Simulation summary

Within PET-OMat-S (machine-learned potential), CrPd5Au6 (Immm) (remark: not the ground state) is found to have a lowest optical phonon at the zone centre (negative if imaginary) of 64.23 cm⁻¹. Mo<sub>6</sub>Ti (Fmmm) was studied in EAM (force field), where its lowest optical phonon at the zone centre (negative if imaginary) equals 60.07 cm⁻¹.